Computed values

vdW-DF2 run on YAl (Pm-3m), neutral aluminum on the yttrium site (AlY), 32-atom supercell, Al-rich conditions finished: defect formation energy = 0.07 eV